Crystal  Case  Theory  Remark  Result
bare cubic TaN(100), distorted  reaction MoO2Cl2 → MoO2Cl* + Cl* (dissociative adsorption), 1.54 nm² cell  rev-vdW-DF2//r2SCAN+rVV10  not checked against measurements; its electronic state is in doubt; other bonds change too; the ideal slab's distortion is peculiar to this cell  reactant adsorption energy (negative if bound) -5.82 eV; reaction energy relative to the separated reactants -4.90 eV
a-SiO2 with 4.1 F atoms/nm²  etch step (*O)3SiF + COF2(g) → (*O)2SiF2 + *OCOF (COF2 breaking the Si-O back bond), at the Si that starts bonded to F at 1.56, O at 1.61, O at 1.62 and O at 1.64 Å, whose 1.64 Å bond breaks, 1.45 nm² cell  r2SCAN+rVV10  not checked against measurements; one patch of a glass that a learned potential made; one site of one small amorphous model; the surface is metastable, as it has a lower form  E_ads of the reactant (negative if bound) -0.41 eV; reaction energy from separated reactants to product -1.67 eV
clean TaC(100) surface  etch step HF(g) → F (on 1 Ta) + H (on 1 C) (HF breaking its H-F bond), 1.29 nm² cell  r2SCAN+rVV10  not checked against measurements  reactant adsorption energy before reaction (negative means binding) -0.55 eV; reaction energy from the separated reactants to the product -1.42 eV
pristine hexagonal La2O3(0001)  etch step HBr(g) → Br (on 2 La) + H (on 1 O), with the surface's La-O formed (HBr splitting its H-Br bond, starting over La and O), 1.20 nm² cell  ωB97M-V//r2SCAN+rVV10  not checked against measurements  reactant adsorption energy before reaction (negative means binding) -0.30 eV; reaction energy from the separated reactants to the product -2.13 eV
AlN(0001) with three F for every four top Al atoms  ligand transfer F* + Hacac → acac* + HF, which hands acac to a top Al atom (originally bonded to 3 N and 3 F), 1.33 nm² cell  r2SCAN+rVV10  not checked against measurements; the polar slab has an unscreened field  reactant adsorption energy before reaction (negative means binding) -3.83 eV; final-state energy before desorption, relative to the separated reactants -3.73 eV; ΔE_rxn (separated reactants → separated products, lowest-energy surface configuration found) -2.20 eV
β-Si3N4(0001) slab whose surface carries 6.0 F atoms and 6.0 NH species per nm²  ligand transfer F* + SOCl2 → Cl* + SOFCl, which hands Cl to a top Si atom (originally bonded to 3 N and 1 F), 1.50 nm² cell  ωB97M-V//r2SCAN+rVV10 with a CCSD(T) cluster correction  not checked against measurements  reactant adsorption energy before reaction (negative means binding) -0.51 eV; E_rxn, isolated reactants to isolated products 0.58 eV; final-state energy before desorption, relative to the separated reactants 0.27 eV; reaction energy of the product desorption step 0.31 eV
(01-12) face of α-AlF3 after addition of one AlF3 formula unit  ligand transfer F* + BCl3 → Cl* + BFCl2, which hands Cl to the added Al atom (originally bonded to 5 F; already with 1 Cl in place of as many F), 1.92 nm² cell  RPBE//r2SCAN+rVV10  not checked against measurements  reactant adsorption energy before reaction (negative means binding) 0.15 eV; E_rxn, isolated reactants to isolated products 0.04 eV; final-state energy before desorption, relative to the separated reactants 0.30 eV; reaction energy of the product desorption step -0.26 eV
Ge(111) with a single hydrogen atom chemisorbed on each first-layer germanium atom  etch step (*Ge)SiCl3 + HCl(g) → *GeH + SiCl4(g) (HCl breaking the last Si-Ge back bond), 1.25 nm² cell  rev-vdW-DF2//r2SCAN+rVV10  not checked against measurements  E_ads of the reactant (negative if bound) -0.19 eV; E(separated products) − E(separated reactants) -0.19 eV; adsorbed product complex energy with respect to the isolated reactants -0.47 eV; energy required to desorb the volatile reaction product 0.28 eV
fluorinated monoclinic ZrO2(-111), with 18.0 F per nm²  etch step HBr(g) → Br (on 1 Zr) + H (on 1 O), with the surface's Zr-F and Zr-F formed, and O-Zr and Zr-F parted (HBr splitting its H-Br bond, starting over Zr and O), 1.33 nm² cell  RPBE//r2SCAN+rVV10  not checked against measurements; the surface is metastable, as it has a lower form  E_ads of the reactant (negative if bound) 0.25 eV; reaction energy from separated reactants to product 1.46 eV
InN (000-1) face covered with adsorbed hydrogen  reaction AlCH3(g) + H* → AlH(CH3)* (insertion in a surface bond) at a surface N atom, H on three top atoms in four, 1.30 nm² cell  HSE06-D3(BJ)//r2SCAN+rVV10  not checked against measurements  reactant adsorption energy (negative if bound) -2.70 eV; reaction energy relative to the separated reactants -2.81 eV
Br-terminated Si(100)-(2×1), one Br per dimer atom  etch step (*Si)2(*SiBr)SiBr + H(g) → (*Si)(*SiBr)SiHBr + *Si• (H• breaking the Si-Si back bond), 1.18 nm² cell  RPBE//r2SCAN+rVV10  not checked against measurements  reactant adsorption energy before reaction (negative means binding) 0.09 eV; reaction energy from the separated reactants to the product -0.49 eV
amorphous Al2O3 with 7.2 OH groups per square nanometer  reaction O-H* + TiCl4 → O-TiCl3* + HCl (first ligand exchange), 1.11 nm² cell  r2SCAN+rVV10  not checked against measurements; one patch of a glass that a learned potential made  reactant adsorption energy (negative if bound) -1.60 eV
(-111) surface of monoclinic HfO2, hydroxylated with 2.3 terminal and 2.3 bridging OH per nm²  reaction O-H* + AlHMe2 → O-AlMe2* + H2 (first ligand exchange), 1.31 nm² cell  rev-vdW-DF2//r2SCAN+rVV10  not checked against measurements  E_ads before reaction (negative = bound) -2.31 eV; E(separated products) − E(separated reactants) -2.88 eV; reaction energy ΔE from non-interacting reactants to adsorbed products, desorption not included -2.95 eV; energy cost of releasing the product molecule from the surface into the gas phase 0.07 eV
amorphous-phase InGaZnO4 with a clean, unfunctionalized surface  etch step F2(g) → F (on 1 O) + F (on 2 Zn) (F2 breaking its F-F bond), 1.16 nm² cell  rev-vdW-DF2//r2SCAN+rVV10  not checked against measurements; one patch of a glass that a learned potential made  E_ads of the reactant (negative if bound) -0.16 eV
MgF2(110)  ligand transfer F* + Sn(acac)2 → acac* + SnF(acac), which hands acac to a top Mg atom (originally bonded to 5 F), 1.58 nm² cell  rev-vdW-DF2//r2SCAN+rVV10  not checked against measurements  reactant adsorption energy before reaction (negative means binding) -1.09 eV; E_rxn, isolated reactants to isolated products -0.48 eV; final-state energy before desorption, relative to the separated reactants -0.58 eV; reaction energy of the product desorption step 0.09 eV
Si0.5Ge0.5(100)-(2×1), with one Cl on each dimer atom  etch step (*Ge)2SiCl2 + H(g) → (*Ge)SiHCl2 + *Ge• (H• breaking the Si-Ge back bond, from the Si side; once the site has reacted with 1 Cl2), at a site with one Si that starts bonded to Cl at 2.03, Cl at 2.09, Ge at 2.37 and Ge at 2.43 Å, whose 2.43 Å bond breaks, 1.22 nm² cell  HSE06-D3(BJ)//r2SCAN+rVV10 with a ωB97M-V cluster correction  not checked against measurements; includes the strain of a crowded layer; one random arrangement of the alloy  E_ads of the reactant (negative if bound) 0.01 eV; reaction energy from separated reactants to product -1.72 eV
GaN (000-1) face covered with adsorbed hydrogen  reaction SiH2Cl2(g) + H* → SiH2Cl* + HCl(g) (exchange with a surface group; the molecule's Cl atom bonds to the surface group's H atom, and the rest of the molecule stays on the surface) at a surface N atom, H on three top atoms in four, 1.05 nm² cell  ωB97M-V//r2SCAN+rVV10  not checked against measurements  reactant adsorption energy (negative if bound) -1.75 eV; energy of reaction between isolated reactants and isolated products 0.20 eV
TiN(100) clean surface  reaction WCl5 → WCl4* + Cl* (dissociative adsorption), 1.16 nm² cell  r2SCAN+rVV10  not checked against measurements; its electronic state is in doubt  reactant adsorption energy (negative if bound) -5.82 eV
hydrogen-terminated 4H-SiC(000-1) with one C-H bond per top-layer C atom  etch step (*Si)CH3 + H(g) → *Si• + CH4(g) (H• breaking the last C-Si back bond, from the C side; once the site has reacted with 2 H2), 0.98 nm² cell  r2SCAN+rVV10  not checked against measurements; on the hexagonally stacked one of this polytype's two terraces  E_ads of the reactant (negative if bound) -0.08 eV
hydroxylated TiO2 (anatase) (001), 4.7 terminal OH/nm^2  reaction O-H* + Ta(NMe2)5 → O-Ta(NMe2)4* + HNMe2 (first ligand exchange), 1.28 nm² cell  HSE06-D3(BJ)//r2SCAN+rVV10  not checked against measurements; charge probably enters the slab's conduction band, so it's sensitive to the k-mesh and method  reactant adsorption energy (negative if bound) -0.96 eV
LiF(100)  ligand transfer F* + CH3COOH → CH3COO* + HF, which hands CH3COO to a top Li atom (originally bonded to 5 F), 1.18 nm² cell  r2SCAN+rVV10  not checked against measurements  reactant adsorption energy before reaction (negative means binding) -0.67 eV
AlOF (amorphous)  ligand transfer F* + In(CH3)3 → CH3* + InF(CH3)2, which hands CH3 to a top Al atom (originally bonded to 4 F and 2 O), 1.39 nm² cell  rev-vdW-DF2//r2SCAN+rVV10  not checked against measurements; one site of one small amorphous model; the starting site has a lower form  reactant adsorption energy before reaction (negative means binding) -1.32 eV; E_rxn, isolated reactants to isolated products 0.95 eV; final-state energy before desorption, relative to the separated reactants 0.04 eV; reaction energy of the product desorption step 0.91 eV
otherwise adsorbate-free InAs(110) surface  reaction H2(g) + CH3* → H* + CH4(g) (exchange with a surface group; the molecule's H atom bonds to the surface group's C atom, and the rest of the molecule stays on the surface) at a surface In atom, a neighbouring As bears H, 1.57 nm² cell  rev-vdW-DF2//r2SCAN+rVV10  not checked against measurements  reactant adsorption energy (negative if bound) -0.06 eV; energy of reaction between isolated reactants and isolated products -0.10 eV; product-complex energy relative to the separated reactants (products adsorbed, not yet desorbed) -0.27 eV; E_des (product) 0.17 eV
fluorinated β-Ga2O3 (010) surface with an F coverage of 11.6 nm⁻²  ligand transfer F* + Htfac → tfac* + HF (tfac = trifluoroacetylacetonate), which hands tfac to a top Ga atom (originally bonded to 3 F and 2 O), 1.37 nm² cell  HSE06-D3(BJ)//r2SCAN+rVV10  not checked against measurements; the surface is metastable, as it has a lower form  reactant adsorption energy before reaction (negative means binding) -1.59 eV; E_rxn, isolated reactants to isolated products -0.69 eV; ΔE_rxn (separated reactants → separated products, lowest-energy surface configuration found) -0.79 eV